Calculated properties

Within r²SCAN+rVV10//rev-vdW-DF2, NH2NH adsorbed on Ru(10-15) precovered with 1.2 dmpd per nm² (1.69 nm² cell, dmpd: 2,4-dimethylpentadienyl) (remark: the same calculation in rev-vdW-DF2 missed its lab check on clean surfaces; the clean surface was searched harder than the layer; the clean surface's cell may differ in width) is found to have an adsorption energy relative to that on the clean surface (positive = destabilized) of 0.31 eV.

Mo(CH2CHCH2)Cp(CO)2 adsorbed on Mo(321) precovered with 1.8 CH2CHCH2 per nm² (surface cell area 1.67 nm²) was studied in RPBE//rev-vdW-DF2 (remark: the same calculation in rev-vdW-DF2 missed its lab check on clean surfaces; the layer rearranges into a higher form than its reference, and a lower one may exist; an adsorbate's ring lies on the surface, and has nearly left its metal; an adsorbed state may be short-lived; the search may have missed a lower arrangement of the layer), where its adsorption energy relative to that on the clean surface (positive = destabilized) equals 1.10 eV.

Within RPBE//rev-vdW-DF2, H₂O adsorbed on a (211) rhodium surface already carrying 1.7 acetylacetonate groups per square nanometer (1.78 nm² cell, acac: acetylacetonate) (remark: the same calculation in rev-vdW-DF2 missed its lab check on clean surfaces; the clean surface's cell may differ in width) is found to have an adsorption energy relative to that on the clean surface (positive = destabilized) of -0.16 eV.

BH₂ adsorbed on a (111) iridium surface already carrying 3.1 acetylacetonate groups per square nanometer (1.61 nm² cell, acac: acetylacetonate) was studied in RPBE//rev-vdW-DF2 (remark: the same calculation in rev-vdW-DF2 missed its lab check on clean surfaces; the layer rearranges into a lower form than its reference; an adsorbed state may be short-lived; the layer has a lower arrangement that the search missed; the search may have missed a lower arrangement of the layer; the clean surface's cell may differ in width), where its adsorption energy relative to that on the clean surface (positive = destabilized) equals 0.61 eV.

Within optB88-vdW//rev-vdW-DF2, Si2H6 adsorbed on Si-terminated tetragonal MoSi2(112) precovered with 3.6 (Cp) per nm² (surface cell area 1.65 nm²) (remark: the same calculation in rev-vdW-DF2 missed its lab check on clean surfaces; the search may have missed a lower arrangement of the layer; the clean surface's cell may differ in width) is found to have an adsorption energy relative to that on the clean surface (positive = destabilized) of 0.02 eV.

Within RPBE//rev-vdW-DF2, Ni(acac)2 adsorbed on Ni/Si-terminated NiSi(111) precovered with 3.9 I per nm² (1.54 nm² cell, acac: acetylacetonate) (remark: the same calculation in rev-vdW-DF2 missed its lab check on clean surfaces; it binds differently on the clean surface) is found to have an adsorption energy relative to that on the clean surface (positive = destabilized) of 1.67 eV.